DFT results

compound & space group & theory & remark & directionally averaged hole effective mass (harmonic mean) [m0] \\
\hline
In$_{2}$S$_{5}$ & C2/m & r2SCAN+D3(BJ) & doubtful & 1.478 \\